{"formula": "the reaction NH3* + I* → NH2* + HI* on Ru/Si-terminated CsCl-type RuSi(110)", "xc": "optB88-vdW//rev-vdW-DF2", "remark": "not checked against measurements", "surface reaction energy ΔE, each adsorbate in its own cell [eV]": 1.66}
{"formula": "dissociation of adsorbed CHOH into adsorbed COH and H on the Al/Sc-terminated Al3Sc(111) surface", "xc": "r2SCAN+rVV10//rev-vdW-DF2", "remark": "not checked against measurements", "surface reaction energy ΔE, each adsorbate in its own cell [eV]": 0.63}
{"formula": "reaction TiN* → Ti* + N* on N/Ti-terminated TiN(100)", "xc": "optB88-vdW//rev-vdW-DF2", "remark": "this method puts whole depositions too far uphill", "surface reaction energy ΔE, each adsorbate in its own cell [eV]": 3.01}
{"formula": "adsorbate-free Ge(001)-(2×1)", "case": "reaction 2 Sb (top layer) → Sb2(g) + a dimer vacancy (desorption of a group V dimer) at the two atoms of one dimer (bare Sb and bare Sb), 2.56 nm² slab cell", "xc": "RPBE//r2SCAN+rVV10", "remark": "not checked against measurements", "ΔE to the non-interacting products (reaction energy) [eV]": 3.35}
{"formula": "hydrogenated a-SiCN containing 39 atom % H (Si36N22C28H54 supercell)", "case": "reaction Si-CH3 + H2S → Si-SH + CH4 of one molecule with one Si-CH3 bond, single site chosen for a low-energy transition state: bond length 1.88 Å, Si under attack with 1 N and 3 C neighbors, departing C with 3 H and 1 Si neighbors and angles to the bond of 106°, 112° and 116°", "xc": "r2SCAN on r2SCAN+rVV10 geometries", "remark": "the same calculation in r2SCAN+rVV10 missed its lab check on reaction energies; the glass is a bond-switching model", "E_products − E_reactants (free molecule and empty glass as reactants, byproduct removed to the gas phase) [eV]": -0.81}
{"formula": "a-Al2O3 (7.2 OH/nm²)", "case": "reaction O-H* + Mo(NtBu)2(NMe2)2 → O-Mo(NtBu)2(NMe2)* + HNMe2 (Mo(NtBu)2(NMe2)2 = bis(tert-butylimido)bis(dimethylamido)molybdenum) at a full inhibitor layer of ethanol (bound by EtOH + OH* → C2H5O* + H2O; 5.4 per nm²), lateral cell area: 1.11 nm²", "xc": "HSE06-D3(BJ)//r2SCAN+rVV10", "remark": "not checked against measurements; a surface atom is drawn up, over an unknown barrier; one patch of a glass that a learned potential made; the slab has a lower form", "ΔE_rxn (separated reactants → adsorbed products) [eV]": 1.27}
{"formula": "dissociation of adsorbed RhCl(CO)2 into adsorbed Rh(CO)2 and Cl on the Al/Rh-terminated RhAl(110) surface", "xc": "r2SCAN+rVV10//rev-vdW-DF2", "remark": "this method puts whole depositions too far uphill", "surface reaction energy ΔE, each adsorbate in its own cell [eV]": -0.78}
{"formula": "reaction of adsorbed hfac with adsorbed N2H4 to give adsorbed Hhfac and adsorbed NH2NH on Ir(211)", "case": "Hhfac: hexafluoroacetylacetone (enol), hfac: hexafluoroacetylacetonate", "xc": "RPBE//rev-vdW-DF2", "remark": "not checked against measurements", "surface reaction energy ΔE, each adsorbate in its own cell [eV]": 0.16}
{"formula": "conversion of adsorbed CH3C(CH2)OH and adsorbed oxygen into adsorbed CH3C(CH)OH and adsorbed OH on Ru(0001)", "xc": "optB88-vdW//rev-vdW-DF2", "remark": "not checked against measurements", "surface reaction energy ΔE, each adsorbate in its own cell [eV]": 0.35}
{"formula": "the reaction hfac* + CH3OH* → Hhfac* + CH3O* on Rh(211)", "case": "Hhfac: hexafluoroacetylacetone (enol), hfac: hexafluoroacetylacetonate", "xc": "rev-vdW-DF2", "remark": "not checked against measurements", "surface reaction energy ΔE, each adsorbate in its own cell [eV]": -0.36}
{"formula": "a-SiO2 (4.1 OH/nm²)", "case": "reaction Ru(chd)(CO)3 → Ru(chd)(CO)2* + CO (Ru(chd)(CO)3 = tricarbonyl(1,3-cyclohexadiene)ruthenium) at a full inhibitor layer of trimethoxy(propyl)silane (bound by Si(nPr)(OMe)3 + H* → SiC5H13O2* + CH4O; 2.8 per nm²), less one molecule per cell,, lateral cell area: 1.45 nm²", "xc": "ωB97M-V//r2SCAN+rVV10", "remark": "not checked against measurements; one patch of a glass that a learned potential made; the separated products may be too high; the slab has a lower form", "overall reaction energy, separated reactants to separated products [eV]": 0.49}
{"formula": "surface step Al(CH3)2* + RuF5* → Al(CH3)2F* + RuF4* on the aluminum-terminated (100) face of RuAl", "xc": "RPBE//rev-vdW-DF2", "remark": "this method puts whole depositions too far uphill", "surface reaction energy ΔE, each adsorbate in its own cell [eV]": -2.47}